With HSE06, we obtain for the H_i-V_As complex in zinc-blende aluminum arsenide (lowest-energy configuration for each charge state) (remark: a charge isn't stable at this strain; not checked against measurements) a strain-induced change in formation energy of the defect in charge state -1 with the Fermi level at the valence band maximum, most favourable orientation, (001) biaxial strain of -2% of -308 meV.